First-principles data

PBEsol run on perovskite cell of 8 CaTiO3 units with co-substitution of 2 Ca by La and 2 Ti by Ga, one quasi-random cell, stress-free, space group Pm (remark: not checked against measurements) finished: minimum Γ-point optical phonon wavenumber (40-atom cell, without LO/TO splitting) = 46 1/cm, max. optical phonon freq. at Γ (40-atom cell, no NAC) = 781 1/cm
PBEsol run on rutile polymorph of TiO2, (110) film strained 50% of the way to the lattice of RuO2, space group Cmm2 (remark: not checked against measurements) finished: minimum Γ-point optical phonon wavenumber (24-atom cell, without LO/TO splitting) = 37 1/cm, max. optical phonon freq. at Γ (24-atom cell, no NAC) = 808 1/cm
PBEsol run on rutile TiO2 with 1 Ti replaced by Mg and 2 interstitial hydrogen in a supercell of 16 formula units, stress-free P1 structure, lowest-energy arrangement identified (remark: not checked against measurements; the rutile cell can't hold a distortion that may lower it) finished: minimum Γ-point optical phonon wavenumber (50-atom cell, without LO/TO splitting) = 32 1/cm, max. optical phonon freq. at Γ (50-atom cell, no NAC) = 3254 1/cm
PBEsol run on perovskite-phase SrHfO3, orthorhombic Pnma film, (111) epitaxy, isotropic in-plane strain 0% (remark: not checked against measurements) finished: minimum Γ-point optical phonon wavenumber (20-atom cell, without LO/TO splitting) = 84 1/cm, max. optical phonon freq. at Γ (20-atom cell, no NAC) = 808 1/cm
PBEsol run on perovskite cell of 8 CaTiO3 units with co-substitution of 1 Ca by Y and 1 Ti by Al, single stress-free SQS cell, P1 (remark: not checked against measurements) finished: minimum Γ-point optical phonon wavenumber (40-atom cell, without LO/TO splitting) = 75 1/cm, max. optical phonon freq. at Γ (40-atom cell, no NAC) = 794 1/cm
PBEsol run on periodic stack of TiO2 and ZrO2 (110) layers sharing one rutile lattice, cation planes per layer: 1/3, stress: 0, space group: Pm (remark: not checked against measurements) finished: minimum Γ-point optical phonon wavenumber (48-atom cell, without LO/TO splitting) = 42 1/cm, max. optical phonon freq. at Γ (48-atom cell, no NAC) = 792 1/cm
PBEsol run on superlattice of alternating (001) layers of anatase TiO2 and SnO2, 2 and 2 cation planes in turn, stress-free, space group Pmma (remark: not checked against measurements) finished: minimum Γ-point optical phonon wavenumber (24-atom cell, without LO/TO splitting) = 36 1/cm, max. optical phonon freq. at Γ (24-atom cell, no NAC) = 784 1/cm
PBEsol run on perovskite-phase CaTiO3, orthorhombic Pnma film, (001) epitaxy, isotropic in-plane strain 0% (remark: not checked against measurements) finished: minimum Γ-point optical phonon wavenumber (20-atom cell, without LO/TO splitting) = 38 1/cm, max. optical phonon freq. at Γ (20-atom cell, no NAC) = 796 1/cm
PBEsol run on Hf-substituted rutile TiO2 (1 Hf_Ti per 16-f.u. cell), stress-free, space group Fmm2 (remark: not checked against measurements) finished: minimum Γ-point optical phonon wavenumber (48-atom cell, without LO/TO splitting) = 30 1/cm, max. optical phonon freq. at Γ (48-atom cell, no NAC) = 803 1/cm
PBEsol run on rocksalt CaO, stress-free, space group Fm-3m (remark: not checked against measurements) finished: minimum Γ-point optical phonon wavenumber (16-atom cell, without LO/TO splitting) = 179 1/cm, max. optical phonon freq. at Γ (16-atom cell, no NAC) = 471 1/cm
PBEsol run on perovskite SrTiO3 with 1 Zr for Ti in 4 formula units, (110) film at -2% biaxial strain, space group P1 (remark: not checked against measurements; for one orientation of the dopants) finished: minimum Γ-point optical phonon wavenumber (20-atom cell, without LO/TO splitting) = 51 1/cm, max. optical phonon freq. at Γ (20-atom cell, no NAC) = 850 1/cm
PBEsol run on anatase TiO2, (001) film clamped to the lattice of SrVO3, space group I41/amd (remark: not checked against measurements) finished: minimum Γ-point optical phonon wavenumber (24-atom cell, without LO/TO splitting) = 63 1/cm, max. optical phonon freq. at Γ (24-atom cell, no NAC) = 787 1/cm
PBEsol run on Ba-alloyed SrTiO3 perovskite with 3 Ba on the Sr sublattice per 4 formula units, lowest arrangement found, (001) film at 0% biaxial strain, space group Pm (remark: not checked against measurements; for one orientation of the dopants) finished: minimum Γ-point optical phonon wavenumber (20-atom cell, without LO/TO splitting) = 92 1/cm, max. optical phonon freq. at Γ (20-atom cell, no NAC) = 782 1/cm
PBEsol run on rutile TiO2 with 2 Al for Ti and 1 O vacancy in 24 formula units, lowest arrangement found, stress-free, space group Cm (remark: not checked against measurements) finished: minimum Γ-point optical phonon wavenumber (71-atom cell, without LO/TO splitting) = 20 1/cm, max. optical phonon freq. at Γ (71-atom cell, no NAC) = 885 1/cm
PBEsol run on CaTiO3 perovskite with 2 Y on Ca sites and 1 calcium vacancy per 8 f.u., min-energy config. found, stress = 0, SG Pm (remark: not checked against measurements) finished: minimum Γ-point optical phonon wavenumber (39-atom cell, without LO/TO splitting) = 78 1/cm, max. optical phonon freq. at Γ (39-atom cell, no NAC) = 806 1/cm
PBEsol run on a (001) superlattice of rutile TiO2 and HfO2, 5 and 1 cation planes in turn, stress-free, space group C2/m (remark: not checked against measurements; the rutile cell can't hold a distortion that may lower it) finished: minimum Γ-point optical phonon wavenumber (36-atom cell, without LO/TO splitting) = 36 1/cm, max. optical phonon freq. at Γ (36-atom cell, no NAC) = 799 1/cm